{"formula": "strained Si0.75Ge0.25(001)-(2×1):H, lattice-matched in plane to Si (−1.0%), with the reaction site excluded from the H coverage", "case": "reaction SiHCl3(g) → SiHCl2* + Cl* (dissociative adsorption) at the two atoms of one dimer (bare Ge and bare Ge), lateral cell area of 2.36 nm²", "xc": "transition-state theory on r2SCAN+rVV10", "remark": "this method missed its lab check on barriers; one random arrangement of the alloy", "log10 of the rate constant of crossing the barrier in s⁻¹ (from the adsorbed state, 800 °C)": 9.9, "log10 of the rate constant of crossing the barrier in s⁻¹ (from the adsorbed state, 1000 °C)": 10.1}
{"formula": "(101) surface of α-cristobalite SiO2 with a single-silanol density of 4.9 nm⁻²", "case": "etch step (*NH)(*O)2SiF + HF(g) + H2O(g) → (*NH)(*O)SiF2 + *OH + H2O(g) (HF breaking the Si-O back bond, with H2O as the proton's relay; NH in place of one of the site's O neighbours), 1.63 nm² slab model", "xc": "transition-state theory on r2SCAN+rVV10", "remark": "this method missed its lab check on barriers; the products lie above the transition state", "log10 of the rate constant of crossing the barrier in s⁻¹ (from the adsorbed state, 25 °C)": -8.8, "log10 of the rate constant of crossing the barrier in s⁻¹ (from the adsorbed state, 250 °C)": -0.1, "log10 of the rate constant of crossing the barrier in s⁻¹ (from the adsorbed state, 600 °C)": 4.5}